Computed values

At the r²SCAN level, AuAs2 (#58) shows a wavelength of the reflectance dip of 620 nm and a dip reflectivity R_dip of 55 %.
According to r2SCAN+rVV10, Sr4Zn3Sb8 (#121) has a wavelength of the reflectance dip of 560 nm and a dip reflectivity R_dip of 22 %.
According to r²SCAN, Sr3Zn2In3 (#63) has a wavelength of the reflectance dip of 460 nm and a dip reflectivity R_dip of 50 %.
At the r²SCAN level, Cu2NiSi (#123) shows a wavelength of the reflectance dip of 720 nm and a dip reflectivity R_dip of 54 %.
According to r²SCAN, Li2Ca2Ta3O10 (I4/mmm) has a wavelength of the reflectance dip of 640 nm and a dip reflectivity R_dip of 4 %.
At the r²SCAN level, CaZrP (P4/nmm) shows a wavelength of the reflectance dip of 560 nm and a dip reflectivity R_dip of 30 %.
At the r²SCAN level, Cu2Si2As3P (#5) shows a wavelength of the reflectance dip of 580 nm and a dip reflectivity R_dip of 13 %.
According to r²SCAN, YRh2Al2 (#129) has a wavelength of the reflectance dip of 600 nm and a dip reflectivity R_dip of 53 %.
At the r2SCAN+rVV10 level, SrCuBi2 (#129) shows a wavelength of the reflectance dip of 520 nm and a dip reflectivity R_dip of 23 %.
At the r²SCAN level, Au6Zn5Al (C2/m) shows a wavelength of the reflectance dip of 580 nm and a dip reflectivity R_dip of 69 %.
According to r²SCAN, GdMn2Ge2 (#139) has a wavelength of the reflectance dip of 400 nm and a dip reflectivity R_dip of 44 %.
At the r²SCAN level, LaMgZn4 (P6/mmm) shows a wavelength of the reflectance dip of 670 nm and a dip reflectivity R_dip of 52 %.